DFT results

* intermetallic Au4Cd2In in I4/mmm: r²SCAN magnetic moment per atom 0.00 μB per atom
* tin fluoride SnF3 in R-3: r²SCAN magnetic moment per atom 0.00 μB per atom
* scandium molybdenum boride ScMoB4 in Pbam: r2SCAN+rVV10 magnetic moment per atom 0.00 μB per atom
* Mg4 S1 Se1 Te2 in I-42m: r2SCAN+rVV10 magnetic moment per atom 0.00 μB per atom
* intermetallic CaTa3Ru4 in Im-3m: r²SCAN magnetic moment per atom 0.00 μB per atom
* La2CoSi in P63/mmc: r²SCAN magnetic moment per atom 0.20 μB per atom
* palladium scandium oxide Pd2Sc2O7 in Fd-3m: r²SCAN magnetic moment per atom 0.00 μB per atom
* LiSiB6 in R-3m: r²SCAN magnetic moment per atom 0.00 μB per atom
* intermetallic TaRe2 in I4/mmm: r²SCAN magnetic moment per atom 0.00 μB per atom
* Cs2F in P63/mmc: r2SCAN+rVV10 (remark: the magnetic order is undecided) magnetic moment per atom 0.05 μB per atom
* intermetallic Sc4Ru2ZnGa in P4/mmm: r²SCAN magnetic moment per atom 0.00 μB per atom
* MnFeNi4Rh2 in P4mm: r²SCAN magnetic moment per atom 1.31 μB per atom
* intermetallic KTi2W5Bi in P4/nmm: r2SCAN+rVV10 magnetic moment per atom 0.00 μB per atom
* intermetallic Nb3IrAl2 in P6/mmm: r²SCAN magnetic moment per atom 0.00 μB per atom
* intermetallic V4Ni2Pt3 in Immm: r²SCAN magnetic moment per atom 0.00 μB per atom
* Cs1 S1 Se2 Sn1 in P-1: r2SCAN+rVV10 magnetic moment per atom 0.00 μB per atom
* Y3GeTe2 in Immm: r2SCAN+rVV10 magnetic moment per atom 0.00 μB per atom
* intermetallic TiNiAl in Imma: r²SCAN magnetic moment per atom 0.35 μB per atom
* Ni2InGa in P63/mmc: r²SCAN magnetic moment per atom 0.00 μB per atom
* magnesium cadmium scandium selenide Mg3CdSc8Se16 in P-4m2: r2SCAN+rVV10 magnetic moment per atom 0.00 μB per atom
* Ca7Y8Mn8GeNb8O48 in P1: r²SCAN magnetic moment per atom 0.00 μB per atom
* intermetallic Ta2Ni3Pd3 in P4mm: r²SCAN magnetic moment per atom 0.00 μB per atom
* LuIn3O6 in R32: r²SCAN magnetic moment per atom 0.00 μB per atom
* B2 C1 W2 in P63/mmc: r²SCAN magnetic moment per atom 0.00 μB per atom